First-principles data

H* on Al/Rh-terminated RhAl(110) with 5.9 Al(CH$_{3}$)* per nm², 1.01 nm² surface supercell
functional: rev-vdW-DF2
net atoms-in-molecules (AIM) charge of the adsorbate: -0.28 e
work function change upon adsorption, ΔΦ: -0.08 eV
largest harmonic frequency of the adsorbed species: 1072 cm⁻¹